Calculated properties

formula  case  functional  remark  result
gas-phase reaction [V(OiPr)4]2 → 2 V(OiPr)4  -  a collision-limit estimate on r2SCAN-D4//PBE0-D3(BJ)  not checked against measurements; a ground state's spin is unsure  log10 of an upper bound on the high-pressure rate constant in s⁻¹ (200 °C) 12.8
the gas-phase reaction MnCp(CO)2(thf) → MnCp(CO)2 + THF  thf: tetrahydrofuran  a collision-limit estimate on CCSD(T)//PBE0-D3(BJ)  not checked against measurements; a ground state's spin is unsure  log10 of an upper bound on the high-pressure rate constant in s⁻¹ (200 °C) 7.6; log10 of an upper bound on the high-pressure rate constant in s⁻¹ (300 °C) 9.8; log10 of an upper bound on the high-pressure rate constant in s⁻¹ (400 °C) 11.4
gas-phase reaction BMe → B + Me  -  a collision-limit estimate on PBE0-D3(BJ)  not checked against measurements  log10 of an upper bound on the high-pressure rate constant in s⁻¹ (200 °C) -25.8; log10 of an upper bound on the high-pressure rate constant in s⁻¹ (300 °C) -18.4; log10 of an upper bound on the high-pressure rate constant in s⁻¹ (400 °C) -13.2
the gas-phase reaction [Zn(OEt)2]2 → 2 Zn(OEt)2  -  a collision-limit estimate on r2SCAN-D4//PBE0-D3(BJ)  not checked against measurements  log10 of an upper bound on the high-pressure rate constant in s⁻¹ (200 °C) 1.5; log10 of an upper bound on the high-pressure rate constant in s⁻¹ (300 °C) 4.6; log10 of an upper bound on the high-pressure rate constant in s⁻¹ (400 °C) 6.8
gas-phase reaction Sn(NMe2)2(OiPr)2 → Sn(NMe2)2(OiPr) + OiPr  -  a collision-limit estimate on ωB97M(2)//PBE0-D3(BJ)  not checked against measurements  log10 of an upper bound on the high-pressure rate constant in s⁻¹ (200 °C) -15.6; log10 of an upper bound on the high-pressure rate constant in s⁻¹ (300 °C) -9.3; log10 of an upper bound on the high-pressure rate constant in s⁻¹ (400 °C) -4.8
gas-phase reaction Ca(dmae)2 → Ca(dmae) + dmae  dmae: 2-dimethylaminoethoxo  a collision-limit estimate on CCSD(T)//PBE0-D3(BJ)  not checked against measurements  log10 of an upper bound on the high-pressure rate constant in s⁻¹ (200 °C) -31.7; log10 of an upper bound on the high-pressure rate constant in s⁻¹ (300 °C) -22.5; log10 of an upper bound on the high-pressure rate constant in s⁻¹ (400 °C) -16.1
the gas-phase reaction Co(acac)(cod) → Co(cod) + acac  acac: acetylacetonato, cod: 1,5-cyclooctadiene  a collision-limit estimate on PBE0-D3(BJ)  not checked against measurements; a ground state's spin is unsure  log10 of an upper bound on the high-pressure rate constant in s⁻¹ (200 °C) -25.8; log10 of an upper bound on the high-pressure rate constant in s⁻¹ (300 °C) -17.8; log10 of an upper bound on the high-pressure rate constant in s⁻¹ (400 °C) -12.2
gas-phase reaction Mo(EtCp)(CO)2(NO) → Mo(EtCp)(CO)(NO) + CO  -  a collision-limit estimate on CCSD(T)//PBE0-D3(BJ)  not checked against measurements  log10 of an upper bound on the high-pressure rate constant in s⁻¹ (200 °C) -4.4; log10 of an upper bound on the high-pressure rate constant in s⁻¹ (300 °C) -0.5; log10 of an upper bound on the high-pressure rate constant in s⁻¹ (400 °C) 2.2
gas-phase reaction MoCl5(NH3) → MoCl5 + NH3  -  a collision-limit estimate on CCSD(T)//PBE0-D3(BJ)  not checked against measurements  log10 of an upper bound on the high-pressure rate constant in s⁻¹ (200 °C) 6.3; log10 of an upper bound on the high-pressure rate constant in s⁻¹ (300 °C) 8.3; log10 of an upper bound on the high-pressure rate constant in s⁻¹ (400 °C) 9.7
gas-phase reaction SiH3(NHEt) → SiH3 + NHEt  -  a collision-limit estimate on ωB97M-V//PBE0-D3(BJ)  not checked against measurements  log10 of an upper bound on the high-pressure rate constant in s⁻¹ (200 °C) -26.1; log10 of an upper bound on the high-pressure rate constant in s⁻¹ (300 °C) -18.3; log10 of an upper bound on the high-pressure rate constant in s⁻¹ (400 °C) -12.9
gas-phase reaction Ti(SiCl3)(NMe2)3 → Ti(NMe2)3 + SiCl3  -  a collision-limit estimate on r2SCAN-D4//PBE0-D3(BJ)  not checked against measurements  log10 of an upper bound on the high-pressure rate constant in s⁻¹ (200 °C) -11.2; log10 of an upper bound on the high-pressure rate constant in s⁻¹ (300 °C) -5.7; log10 of an upper bound on the high-pressure rate constant in s⁻¹ (400 °C) -1.9
gas-phase reaction ZrF(OMe)3 → Zr(OMe)3 + F  -  a collision-limit estimate on r2SCAN-D4//PBE0-D3(BJ)  not checked against measurements  log10 of an upper bound on the high-pressure rate constant in s⁻¹ (200 °C) -52.8; log10 of an upper bound on the high-pressure rate constant in s⁻¹ (300 °C) -40.5; log10 of an upper bound on the high-pressure rate constant in s⁻¹ (400 °C) -31.8